[r2SCAN+rVV10] Sc,Mo-codoped polar orthorhombic ZrO2 (Pca2₁) with 12.5% Sc and 6.25% Mo on the cation sites, fully relaxed, one Zr26Sc4Mo2O64 SQS, lowest unconstrained polarization switching pathway found for 32 f.u.: transition-state cell volume normalised by the number of cation sites = 33.98 Å³, calculated bandgap (at the transition state) = 2.39 eV
[r2SCAN+rVV10] wurtzite-structure AlN containing 12.5 at.% gallium and 12.5 at.% yttrium relative to total cations, fully relaxed, one Al36Ga6Y6N48 SQS, lowest unconstrained polarization switching pathway found for 48 f.u.: transition-state cell volume normalised by the number of cation sites = 23.07 Å³, c/a at the transition state = 1.616, calculated bandgap (at the transition state) = 3.25 eV
[r2SCAN+rVV10] wurtzite Zn0.67Mg0.33O with Si on 4.17% of the cation sites and compensating vacancies on 4.17% of the cation sites, stress-free, one quasi-random Zn28Mg16Si2O48 cell, uniform polarization reversal through the layered hexagonal structure: transition-state cell volume normalised by the number of cation sites = 22.25 Å³, c/a at the transition state = 1.362, calculated bandgap (at the transition state) = 1.92 eV
[r2SCAN+rVV10] layered hexagonal (held flat) GaN with In on 16.7% of the cation sites, clamped to the wurtzite phase's (0001) plane at +1% biaxial strain, one quasi-random Ga40In8N48 cell: cell volume per cation = 23.40 Å³, axial ratio = 1.547, average in-plane stress (positive = tensile, negative = compressive) = -12.4 GPa
[r2SCAN+rVV10] Al–Gd co-doped polar o-phase Hf0.5Zr0.5O2 (Pca2_1) with Al on 3.12% and Gd on 3.12% of cation sites, compensated by vacancies on 1.56% of O sites, zero external stress, one special quasi-random Hf15Zr15AlGdO63 cell, domain-wall-free switching with interchange of the spacer and polar layers (remark: the band's highest image may be no saddle; another path to the same state is lower; 4f levels left out): transition-state cell volume normalised by the number of cation sites = 36.38 Å³, calculated bandgap (at the transition state) = 4.24 eV
[r2SCAN+rVV10] charge-compensated Lu-doped tetragonal HfO2 (P42/nmc) with Lu on 6.25% of cation sites and vacancies on 1.56% of O sites, on a (111) polar-phase template at +2% epitaxial strain, in its own energetically favored orientation, one Hf30Lu2O63 quasirandom configuration (remark: the tetragonal cell is distorted, and is tetragonal only on average): cell volume per cation = 33.63 Å³, average in-plane stress (positive = tensile, negative = compressive) = 2.3 GPa
[r2SCAN+rVV10] In-Lu codoped zincblende AlN with 4.17% and 4.17% of the cations replaced, respectively, zero pressure, one Al44In2Lu2N48 SQS: cell volume per cation = 21.59 Å³
[r2SCAN+rVV10] wurtzite-structure GaN containing 25 at.% beryllium and 25 at.% silicon relative to total cations, zero stress, one Ga24Be12Si12N48 SQS supercell, coherent switching path through the planar layered-hexagonal structure: transition-state cell volume normalised by the number of cation sites = 19.82 Å³, c/a at the transition state = 1.522, calculated bandgap (at the transition state) = 1.83 eV
[r2SCAN+rVV10] polar o-Hf0.75Zr0.25O2 with 6.25% of the cations replaced by Ca and 3.12% of the O sites left vacant as compensation, unstressed, one Hf23Zr7Ca2O62 SQS, uniform polarization inversion, polar → tetragonal → reversed polar (remark: the tetragonal structure is distorted): transition-state cell volume normalised by the number of cation sites = 33.74 Å³, calculated bandgap (at the transition state) = 4.27 eV
[r2SCAN+rVV10] polar o-Hf0.5Zr0.5O2 with 6.25% of the cations replaced by Sr and 3.12% of the O sites left vacant as compensation, (111) film under 0% biaxial strain, one quasirandom Hf15Zr15Sr2O62 supercell, lowest of the unconstrained polarization-reversal paths found, 32 f.u. reversed: transition-state cell volume normalised by the number of cation sites = 33.84 Å³, calculated bandgap (at the transition state) = 4.21 eV
[r2SCAN+rVV10] nonpolar orthorhombic Pbcn polymorph of HfO2 at cation fractions of 6.25% Al and 6.25% Nb, on a (001) polar-phase template at 0% epitaxial strain, in its own energetically favored orientation, one Hf28Al2Nb2O64 quasirandom configuration: cell volume per cation = 36.29 Å³, average in-plane stress (positive = tensile, negative = compressive) = 6.6 GPa
[r2SCAN+rVV10] polar orthorhombic (Pca21) Hf0.75Zr0.25O2 with La on 12.5% of the cation sites and compensating vacancies on 3.12% of the O sites, stress-free, one quasi-random Hf21Zr7La4O62 cell, uniform polarization reversal with the polar and spacer layers swapping roles (remark: the band's highest image may be no saddle): transition-state cell volume normalised by the number of cation sites = 35.24 Å³, calculated bandgap (at the transition state) = 3.83 eV
[r2SCAN+rVV10] zinc blende ZnO with S on 8.33% of the anion sites, stress-free, Zn48O44S4 cell: cell volume per cation = 24.38 Å³
[r2SCAN+rVV10] polar o-HfO2 with 6.25% of the cations replaced by Y and 1.56% of the O sites left vacant as compensation, on a (001) polar-phase template at -1% epitaxial strain, in its own energetically favored orientation, one Hf30Y2O63 quasirandom configuration: cell volume per cation = 33.03 Å³, average in-plane stress (positive = tensile, negative = compressive) = -4.8 GPa
[r2SCAN+rVV10] zincblende Al0.67Sc0.33N with 8.33% of the cations replaced by Hf and 8.33% of the anions by C, zero pressure, one Al28Sc16Hf4C4N44 SQS: cell volume per cation = 24.21 Å³
[r2SCAN+rVV10] zinc blende ZnO with Ge on 4.17% of the cation sites and compensating vacancies on 4.17% of the cation sites, stress-free, one quasi-random Zn44Ge2O48 cell: cell volume per cation = 23.33 Å³
[r2SCAN+rVV10] wurtzite Zn0.67Mg0.33O:Ti with 4.17% cation-site substitution and 4.17% of cation sites vacant for charge compensation, zero pressure, one Zn28Mg16Ti2O48 SQS: cell volume per cation = 23.15 Å³, axial ratio = 1.517, internal parameter u averaged over the cell = 0.4084
[r2SCAN+rVV10] wurtzite-structure GaN containing 16.7 at.% zinc and 16.7 at.% hafnium relative to total cations, (0001) epitaxial film, biaxial strain of -2%, alloy modelled by one Ga32Zn8Hf8N48 SQS, spatially uniform P reversal passing through hexagonal BN-like layers: transition-state cell volume normalised by the number of cation sites = 23.21 Å³, c/a at the transition state = 1.646, calculated bandgap (at the transition state) = 1.72 eV
[r2SCAN+rVV10] wurtzite GaN with Be on 4.17% of the cation sites and Ti on 4.17% of the cation sites, stress-free, one quasi-random Ga44Be2Ti2N48 cell, lowest unconstrained path found for polarization reversal in 48 formula units: transition-state cell volume normalised by the number of cation sites = 22.91 Å³, c/a at the transition state = 1.642, calculated bandgap (at the transition state) = 2.39 eV
[r2SCAN+rVV10] wurtzite-structure AlN containing 4.17 at.% indium and 4.17 at.% lanthanum relative to total cations, zero stress, one Al44In2La2N48 SQS supercell, coherent switching path through the planar layered-hexagonal structure: transition-state cell volume normalised by the number of cation sites = 20.76 Å³, c/a at the transition state = 1.281, calculated bandgap (at the transition state) = 2.97 eV
[r2SCAN+rVV10] polar orthorhombic (Pca21) HfO2 with Ag on 6.25% of the cation sites and compensating vacancies on 4.69% of the O sites, stress-free, one quasi-random Hf30Ag2O61 cell, uniform polarization reversal through the tetragonal structure (remark: the tetragonal structure is no minimum here, so the path may pass by others): transition-state cell volume normalised by the number of cation sites = 33.25 Å³, calculated bandgap (at the transition state) = 3.19 eV
[r2SCAN+rVV10] nonpolar orthorhombic Pbcn polymorph of HfO2 at cation fractions of 3.12% Ba and 3.12% W, zero pressure, one Hf30BaWO64 SQS: cell volume per cation = 36.65 Å³
[r2SCAN+rVV10] Al0.67Sc0.33N (wurtzite), Y content 16.7% of cation sites, (0001) epitaxial film, biaxial strain of -1%, alloy modelled by one Al24Sc16Y8N48 SQS, spatially uniform P reversal passing through hexagonal BN-like layers: transition-state cell volume normalised by the number of cation sites = 23.00 Å³, c/a at the transition state = 1.388, calculated bandgap (at the transition state) = 1.38 eV
[r2SCAN+rVV10] wurtzite ZnO with Li on 8.33% of the cation sites and Sc on 8.33% of the cation sites, stress-free, one quasi-random Zn40Li4Sc4O48 cell, lowest unconstrained path found for polarization reversal in 48 formula units: transition-state cell volume normalised by the number of cation sites = 22.56 Å³, c/a at the transition state = 1.303, calculated bandgap (at the transition state) = 1.50 eV
[r2SCAN+rVV10] polar o-Hf0.5Zr0.5O2 with 6.25% of the cations replaced by Ca and 3.12% of the O sites left vacant as compensation, film orientation (001), biaxial strain +2%, one Hf15Zr15Ca2O62 SQS, switching path: uniform, via Pbcm, oxygen through the cation planes: transition-state cell volume normalised by the number of cation sites = 33.86 Å³, calculated bandgap (at the transition state) = 3.72 eV
[r2SCAN+rVV10] polar o-Hf0.5Zr0.5O2 with 12.5% of the cations replaced by Al and 3.12% of the O sites left vacant as compensation, on a (001) polar-phase template at -2% epitaxial strain, in its own energetically favored orientation, one Hf14Zr14Al4O62 quasirandom configuration: cell volume per cation = 32.78 Å³, average in-plane stress (positive = tensile, negative = compressive) = -0.1 GPa
[r2SCAN+rVV10] wurtzite ZnO:Na (4.17% of cation sites) with compensating O vacancies (2.08% of O sites), fully relaxed, one Zn46Na2O47 SQS, lowest unconstrained polarization switching pathway found for 48 f.u.: transition-state cell volume normalised by the number of cation sites = 24.17 Å³, c/a at the transition state = 1.601, calculated bandgap (at the transition state) = 1.13 eV
[r2SCAN+rVV10] GaN (wurtzite), In content 8.33% of cation sites, (0001) epitaxial film, biaxial strain of 0%, alloy modelled by one Ga44In4N48 SQS, spatially uniform P reversal passing through hexagonal BN-like layers: transition-state cell volume normalised by the number of cation sites = 22.77 Å³, c/a at the transition state = 1.595, calculated bandgap (at the transition state) = 2.23 eV
[r2SCAN+rVV10] (Al, H)-codoped Pbcn Hf0.5Zr0.5O2 with 3.12% of the cations replaced by Al and 1.56% of the anions by H, zero pressure, one Zr16Hf15AlO63H SQS: cell volume per cation = 36.35 Å³
[r2SCAN+rVV10] wurtzite ZnO:La with 8.33% cation-site substitution and 4.17% of cation sites vacant for charge compensation, fully relaxed, one Zn42La4O48 SQS, lowest unconstrained polarization switching pathway found for 48 f.u.: transition-state cell volume normalised by the number of cation sites = 24.55 Å³, c/a at the transition state = 1.600, calculated bandgap (at the transition state) = 1.45 eV
[r2SCAN+rVV10] cubic rocksalt (B1) ZnO with lithium and yttrium substituting 4.17% and 4.17% of the cations, respectively, zero pressure, one Zn44Li2Y2O48 SQS: cell volume per cation = 19.59 Å³
[r2SCAN+rVV10] polar o-ZrO2 with 6.25% of the cations replaced by La and 1.56% of the O sites left vacant as compensation, on a (111) polar-phase template at 0% epitaxial strain, in its own energetically favored orientation, one Zr30La2O63 quasirandom configuration: cell volume per cation = 34.59 Å³, average in-plane stress (positive = tensile, negative = compressive) = 0.1 GPa